compound & space group & system & method & remark & result \\
\hline
TiZrO4 & C2/m & +3% uniaxial strain along [001] & LDA & - & hole mass (harmonic mean over directions) 2.181 m_e \\
Sr2SH2 & #164 & - & SG4 & - & static dielectric constant 9.5 \\
Pb3ZrTi2O9 & Pm & +0.8% uniaxial strain along [001] & GGA-PBEsol & - & calculated band gap 2.00 eV \\
YCu2Sb & #194 & - & r²SCAN & - & density 7.484 g/cm³; mean distance to the nearest neighbour 2.674 Å; lattice constant a 4.405 Å; lattice constant c 8.921 Å; mean distance from the Cu site to its 11 nearest neighbours 2.904 Å \\
Cu2HgSiS2Se2 & #42 & - & PET-OMat-S+D3(BJ) (machine-learned potential) & - & shear modulus (Hill average) 22.48 GPa; Young's modulus (Hill average) 61.18 GPa; Poisson's ratio (Hill average) 0.361; longitudinal speed of sound in a polycrystal 4.198 km/s; transverse speed of sound in a polycrystal 1.960 km/s; elastic Debye temperature 240.1 K \\
Sc5Sb & #65 & - & r²SCAN & - & density of states within about 0.2 eV of the Fermi level 1.519 states/eV per atom \\
Au2ZnSiSe4 & #31 & -1% [001] uniaxial strain & r²SCAN & - & volume 24.4 Å³/atom \\
Zr3PtS6Se2 & C2/m & - & r2SCAN+rVV10 & - & volume 22.3 Å³/atom \\
PdAuP2 & #164 & at 2 GPa & r2SCAN+rVV10 & - & density of states within about 0.2 eV of the Fermi level 0.427 states/eV per atom; mean Fermi velocity 6.348 10⁵ m/s \\
Co2Pd2Fe & #107 & - & r²SCAN & doubtful: it relaxed to a cell whose proportions differ from the given one's by over 8% & volume 12.9 Å³/atom \\
SnO & Cmce & - & LDA & - & hole mass (harmonic mean over directions) 0.722 m_e \\
CaCrF5 & #71 & - & GGA-PBEsol & doubtful: it relaxed to a cell whose proportions differ from the given one's by over 8% & largest spin moment on one atom 2.304 μB \\
ordered Al0.5Ga0.5 & #166 & (0001) in-plane biaxial strain of -1.5%, no out-of-plane cell relaxation & GGA-PBEsol & without LO-TO splitting & highest zone-center phonon frequency 272 cm-1 \\
SrPtBr6 & R-3 & on the lattice of SrNiBr6 & HSE & - & mean distance to the nearest neighbour 2.542 Å; mean distance from the Pt site to its 6 nearest neighbours 2.463 Å \\
Ag9Cu & #83 & - & EAM (force field) & - & volume 16.7 Å³/atom \\
YScTl2Te4 & P2/m & - & r²SCAN & - & calculated band gap 0.50 eV \\